Si(100)-(2×1), with one H on each dimer atom, surface Si atom (bonded to H and 2 Si, and to Cl of the adsorbate; level with the adsorbate-free surface's top heavy atom; one of 2 alike) beside reacted Cl2 (split into 2 × Cl (on Si)), coverage 0.85 per nm²
functional: HSE06 ΔSCF on r2SCAN+rVV10 geometries
remark: other products may be lower
Si 2p3/2 core ionization energy (relative to the vacuum level of the surface with no adsorbate, calibrated using one experimental peak): 104.99 eV
XPS chemical shift of Si 2p3/2 from the substrate component: 1.07 eV

dried a-SiO2 slab with a free OH coverage of 1.4 nm⁻² and strained Si exposed at the surface, Si atom (bonded to 3 H and N; one of 3 alike) of intact adsorbed trisilylamine, coverage 0.69 per nm²
functional: PBEsol ΔSCF on r2SCAN+rVV10 geometries
remark: its lab check passed, but had no case like this; one small patch, and a learned potential made the glass; the surface is metastable, as it has a lower form; at best metastable, as a reacted form is lower
Si 2p3/2 core ionization energy (relative to the vacuum level of the surface with no adsorbate, calibrated using one experimental peak): 107.65 eV
XPS chemical shift of Si 2p3/2 from the substrate component: -0.92 eV

bare CoSi2(111), ending in a Si-Co-Si trilayer, surface Si atom (bonded to 3 Co and Si, and to N of the adsorbate; 0.1 Å above the adsorbate-free surface's top heavy atom; one of 2 alike) beside intact adsorbed ZrCp(NMe2)3, coverage 0.91 per nm²
functional: PBEsol ΔSCF on r2SCAN+rVV10 geometries
remark: its lab check passed, but had no case like this
binding energy E_b of the silicon 2p3/2 level with respect to the Fermi energy after calibration to one experimental line: 99.55 eV
XPS chemical shift of Si 2p3/2 from the substrate component: -0.03 eV

pristine AlN (10-10) facet, Si atom (in C4H12NSi; bonded to 2 C and N, and to N of the surface) of reacted SiMe2(NMe2)2 (split into C4H12NSi (on Al and N) and C2H6N (on Al)), coverage 1.08 per nm²
functional: PBEsol ΔSCF on r2SCAN+rVV10 geometries
remark: its lab check passed, but had no case like this; other products may be lower
Si 2p3/2 core ionization energy (relative to the vacuum level of the surface with no adsorbate, calibrated using one experimental peak): 106.10 eV

β-Si3N4(0001) (6.0 NH2/nm², 6.0 NH/nm²), Si atom (in Cl4Si2; bonded to Cl and Si, and to 2 N of the surface) of the adsorbed product of the step N-H* + N-Si(SiCl3)Cl2* → (N)2Si(SiCl3)Cl* + HCl (earlier: Si2Cl6 binds at N-H and loses Cl as HCl; SiCl3 = trichlorosilyl), coverage 0.67 per nm²
functional: r2SCAN ΔSCF on r2SCAN+rVV10 geometries
remark: its lab check passed, but had no case like this; the product may have lower forms
Si 2p3/2 core ionization energy (relative to the vacuum level of the surface with no adsorbate, calibrated using one experimental peak): 104.98 eV
XPS chemical shift of Si 2p3/2 from the substrate component: 0.31 eV
Si 2p3/2 initial-state shift vs. the substrate line: 0.48 eV
relaxation contribution to the Si 2p3/2 chemical shift with respect to the substrate peak: -0.17 eV

bare NiSi(010), in the setting Pnma, whose b is the shortest axis, surface Si atom (bonded to 4 Ni and Si, and to C of the adsorbate; level with the adsorbate-free surface's top heavy atom; one of 3 alike) beside intact adsorbed benzene, coverage 0.89 per nm²
functional: PBEsol ΔSCF on r2SCAN+rVV10 geometries
remark: its lab check passed, but had no case like this; the thin slab distorts; the surface is metastable, as it has a lower form
binding energy E_b of the silicon 2p3/2 level with respect to the Fermi energy after calibration to one experimental line: 99.76 eV
XPS chemical shift of Si 2p3/2 from the substrate component: -0.01 eV

pristine RuAl (110) facet, Si atom (in SiH2; bonded to 2 H, and to 2 Ru of the surface) of reacted SiH4 (split into SiH2 (on Ru) and 2 × H (on Ru)), coverage 1.00 per nm²
functional: PBEsol ΔSCF on r2SCAN+rVV10 geometries
remark: its lab check passed, but had no case like this; other products may be lower
binding energy E_b of the silicon 2p3/2 level with respect to the Fermi energy after calibration to one experimental line: 98.86 eV

bare (001) surface of C54-TiSi2, surface Si atom (bonded to H, 2 Si and 4 Ti; level with the adsorbate-free surface's top heavy atom) beside adsorbed atomic H, coverage 0.64 per nm²
functional: r2SCAN ΔSCF on r2SCAN+rVV10 geometries
remark: its lab check passed, but had no case like this; the thin slab distorts; the surface is metastable, as it has a lower form
binding energy E_b of the silicon 2p3/2 level with respect to the Fermi energy after calibration to one experimental line: 99.49 eV
XPS chemical shift of Si 2p3/2 from the substrate component: 0.51 eV
Si 2p3/2 initial-state shift vs. the substrate line: 0.59 eV
relaxation contribution to the Si 2p3/2 chemical shift with respect to the substrate peak: -0.08 eV

uncovered (0001) face of cobalt, Si atom (in H5NSi3; bonded to H and N, and to 3 Co of the surface) of reacted trisilylamine (split into H8NSi3 (on Co) and H (on Co)), coverage 1.19 per nm²
functional: r2SCAN ΔSCF on r2SCAN+rVV10 geometries
remark: its lab check passed, but had no case like this; other products may be lower
binding energy E_b of the silicon 2p3/2 level with respect to the Fermi energy after calibration to one experimental line: 100.40 eV

Ir(111) with a quarter monolayer of O adsorbed at fcc hollows in a (2×2) pattern, Si atom (in H4NSi3; bonded to H and N, and to O and Ir of the surface) of reacted trisilylamine (split into H4NSi3 (on Ir and O) and 5 × H (on Ir)), coverage 0.98 per nm²
functional: PBEsol ΔSCF on r2SCAN+rVV10 geometries
remark: its lab check passed, but had no case like this; other products may be lower
binding energy E_b of the silicon 2p3/2 level with respect to the Fermi energy after calibration to one experimental line: 100.39 eV

Ru(0001) with a quarter monolayer of atomic oxygen adsorbed at hcp hollows in a (2×2) arrangement, Si atom (in Cl4Si2; bonded to 2 Cl and Si, and to 2 Ru of the surface) of reacted Si2Cl6 (split into Cl4Si2 (on O and Ru) and 2 × Cl (on Ru)), coverage 0.99 per nm²
functional: r2SCAN ΔSCF on r2SCAN+rVV10 geometries
remark: its lab check passed, but had no case like this; other products may be lower
binding energy E_b of the silicon 2p3/2 level with respect to the Fermi energy after calibration to one experimental line: 100.59 eV

Si0.5Ge0.5(100), with OH on each dimer's Si and H on its Ge, on alternate sides of the row, surface Si atom (bonded to O and 2 Ge, and to O of the adsorbate; 1.1 Å below the adsorbate-free surface's top heavy atom) beside reacted MoO2Cl2 (split into Cl2MoO (on Ge and H) and O (on Ge and Si)), coverage 0.82 per nm²
functional: HSE06 ΔSCF on r2SCAN+rVV10 geometries
remark: its lab check passed, but had no case like this; one random arrangement of the alloy; other products may be lower
Si 2p3/2 core ionization energy (relative to the vacuum level of the surface with no adsorbate, calibrated using one experimental peak): 105.26 eV
XPS chemical shift of Si 2p3/2 from the substrate component: 1.53 eV

uncovered (111) face of aluminum, Si atom (bonded to 2 H and 2 Cl, and to Al of the surface) of intact adsorbed SiH2Cl2, coverage 0.91 per nm²
functional: PBEsol ΔSCF on r2SCAN+rVV10 geometries
remark: its lab check passed, but had no case like this; partly dissociated, with a bond stretched by over 18%; at best metastable, as a reacted form is lower
binding energy E_b of the silicon 2p3/2 level with respect to the Fermi energy after calibration to one experimental line: 100.37 eV

bare TiN(100), Si atom (bonded to 4 Cl, and to N of the surface) of intact adsorbed SiCl4, coverage 0.86 per nm²
functional: PBEsol ΔSCF on r2SCAN+rVV10 geometries
remark: its lab check passed, but had no case like this; at best metastable, as a reacted form is lower
binding energy E_b of the silicon 2p3/2 level with respect to the Fermi energy after calibration to one experimental line: 101.89 eV

uncovered (111) face of copper, Si atom (bonded to 2 H, and to 3 Cu of the surface) of intact adsorbed Si3H8, coverage 1.14 per nm²
functional: PBEsol ΔSCF on r2SCAN+rVV10 geometries
remark: its lab check passed, but had no case like this; partly dissociated, with a bond stretched by over 18%
binding energy E_b of the silicon 2p3/2 level with respect to the Fermi energy after calibration to one experimental line: 99.80 eV

hydroxylated monoclinic HfO2(-111), with 2.3 terminal OH and 2.3 bridging OH per nm², Si atom (bonded to 4 F, and to 2 O of the surface) of intact adsorbed SiF4, coverage 0.76 per nm²
functional: PBEsol ΔSCF on r2SCAN+rVV10 geometries
remark: its lab check passed, but had no case like this
Si 2p3/2 core ionization energy (relative to the vacuum level of the surface with no adsorbate, calibrated using one experimental peak): 108.12 eV

gaseous trichlorosilane (SiHCl3), Si atom (bonded to H and 3 Cl), isolated molecule
functional: PBEsol ΔSCF on r2SCAN+rVV10 geometries
Si 2p3/2 CEBE (vs. vacuum, calibrated to one measured line): 109.38 eV
silicon 2p3/2 core-electron binding energy shift (ΔCEBE) from Si bonded to 4 H in gaseous SiH4: 2.28 eV

pristine (-111) facet of m-ZrO2, Si atom (in C3H10NSi; bonded to N and 3 C) of reacted SiMe3(NHSiMe3) (split into C3H9Si (on O) and C3H10NSi (on Zr)), coverage 0.75 per nm²
functional: r2SCAN ΔSCF on r2SCAN+rVV10 geometries
remark: its lab check passed, but had no case like this; other products may be lower
Si 2p3/2 core ionization energy (relative to the vacuum level of the surface with no adsorbate, calibrated using one experimental peak): 105.25 eV

uncovered (111) face of rhodium, Si atom (bonded to 3 C and Cl) of intact adsorbed SiMe3Cl, coverage 1.01 per nm²
functional: r2SCAN ΔSCF on r2SCAN+rVV10 geometries
remark: its lab check passed, but had no case like this; at best metastable, as a reacted form is lower
binding energy E_b of the silicon 2p3/2 level with respect to the Fermi energy after calibration to one experimental line: 101.24 eV

pristine NiAl (110) facet, Si atom (bonded to 2 Ni and Al of the surface) of reacted SiI4 (split into Si (on Al and Ni) and 4 × I (on Al and Ni)), coverage 1.08 per nm²
functional: RPBE ΔSCF on r2SCAN+rVV10 geometries
remark: its lab check passed, but had no case like this; other products may be lower
binding energy E_b of the silicon 2p3/2 level with respect to the Fermi energy after calibration to one experimental line: 98.72 eV

a-InGaZnO4 functionalized with OH at 6.9 groups/nm², Si atom (bonded to 3 Cl and Si) of intact adsorbed Si2Cl6, coverage 0.86 per nm²
functional: HSE06 ΔSCF on r2SCAN+rVV10 geometries
remark: its lab check passed, but had no case like this; one small patch, and a learned potential made the glass; the surface is metastable, as it has a lower form; at best metastable, as a reacted form is lower; a bond of the surface opens
Si 2p3/2 core ionization energy (relative to the vacuum level of the surface with no adsorbate, calibrated using one experimental peak): 107.34 eV

pristine GaN (10-10) facet, Si atom (in C3H9Si; bonded to 3 C, and to N of the surface) of the adsorbed product of the step SiMe3(NMe2) → SiMe3* + NMe2*, coverage 1.01 per nm²
functional: PBEsol ΔSCF on r2SCAN+rVV10 geometries
remark: its lab check passed, but had no case like this; the product may have lower forms
Si 2p3/2 core ionization energy (relative to the vacuum level of the surface with no adsorbate, calibrated using one experimental peak): 105.46 eV